## Nb₃Mo₂N₅ [C2/m, #12], with the lattice vectors of Nb₃Cr₂N₅
PBE results
average nearest-neighbor distance: 2.112 Å
⟨dNN⟩ (Mo site, 6-fold coordination): 2.147 Å

## In₄AlPAs₄ [Cm, #8], (010) in-plane biaxial strain of -3%, no out-of-plane cell relaxation
r2SCAN results
average nearest-neighbor distance: 2.494 Å
smallest first-neighbour distance of arsenic: 2.402 Å
longest As–neighbour distance in the first coordination sphere: 2.590 Å

## zinc blende CdTe, +1.5% shear deformation between [110] and [001]
PBEsol results
average nearest-neighbor distance: 2.808 Å
smallest first-neighbour distance of cadmium: 2.808 Å
longest Cd–neighbour distance in the first coordination sphere: 2.815 Å

## PtPdSi2 [Pmc21], +2% uniaxial strain along [001], other dimensions held
r2SCAN results
average nearest-neighbor distance: 2.438 Å
smallest first-neighbour distance of palladium: 2.450 Å
longest Pd–neighbour distance in the first coordination sphere: 2.936 Å

## ScTiGa₂O₆ [R3, #146], with the lattice vectors of ScAlGa₂O₆
PBEsol results
average nearest-neighbor distance: 1.923 Å
⟨dNN⟩ (Ti site, 6-fold coordination): 2.015 Å

## WZrS2Te2 [P-6m2], on the lattice of WReS2Te2
PBE+D3(BJ) results
average nearest-neighbor distance: 2.621 Å
⟨dNN⟩ (Zr site, 6-fold coordination): 2.532 Å

## monoclinic Ni₄B₃, (100) in-plane biaxial strain of +3%, no out-of-plane cell relaxation
PBE results
average nearest-neighbor distance: 2.020 Å
smallest first-neighbour distance of boron: 1.884 Å
longest B–neighbour distance in the first coordination sphere: 2.163 Å

## RuAs [Pnma, #62], -3% [001] uniaxial strain, lateral dimensions fixed
r2SCAN results
average nearest-neighbor distance: 2.448 Å
smallest first-neighbour distance of arsenic: 2.448 Å
longest As–neighbour distance in the first coordination sphere: 2.537 Å

## ZrTe₅, two-dimensional (2D) nanosheet, strained +1.6% along both in-plane axes
r2SCAN results
average nearest-neighbor distance: 2.895 Å
thickness t measured between outermost atomic centres: 5.406 Å
smallest first-neighbour distance of zirconium: 2.989 Å
longest Zr–neighbour distance in the first coordination sphere: 3.027 Å

## Ga₂AlP₃ [I4̄m2, #119], (001) in-plane biaxial strain of +1.5%, no out-of-plane cell relaxation
PBEsol results
average nearest-neighbor distance: 2.382 Å
smallest first-neighbour distance of gallium: 2.380 Å
longest Ga–neighbour distance in the first coordination sphere: 2.383 Å

## ordered W₀.₅Mo₀.₅Se₂, two-dimensional (2D) nanosheet, strained -1% along both in-plane axes
PBE results
average nearest-neighbor distance: 2.537 Å
thickness t measured between outermost atomic centres: 3.372 Å
smallest first-neighbour distance of selenium: 2.535 Å
longest Se–neighbour distance in the first coordination sphere: 2.540 Å

## Ru₅Ga₃ [Cmmm, #65], with the lattice vectors of Ni₅Ga₃
PBE results
average nearest-neighbor distance: 2.497 Å
⟨dNN⟩ (Ru site, 12-fold coordination): 2.577 Å

## PF5 [P63/mmc], on the lattice of AsF5
r2SCAN+D3(BJ) results
average nearest-neighbor distance: 1.559 Å
⟨dNN⟩ (P site, 5-fold coordination): 1.562 Å

## TaWMoN₃ [P3m1, #156], (0001) in-plane biaxial strain of +2%, no out-of-plane cell relaxation
PBE results
average nearest-neighbor distance: 2.219 Å
smallest first-neighbour distance of molybdenum: 2.252 Å
longest Mo–neighbour distance in the first coordination sphere: 2.258 Å

## BiAsSeTe₂, two-dimensional (2D) nanosheet, with the lattice vectors of BiInSeTe₂
PBE results
average nearest-neighbor distance: 2.970 Å
thickness t measured between outermost atomic centres: 6.787 Å
⟨dNN⟩ (As site, 6-fold coordination): 2.917 Å

## ScBN2 [P-3m1], on the lattice of AlBN2
rev-vdW-DF2 results
average nearest-neighbor distance: 1.788 Å
⟨dNN⟩ (Sc site, 3-fold coordination): 1.912 Å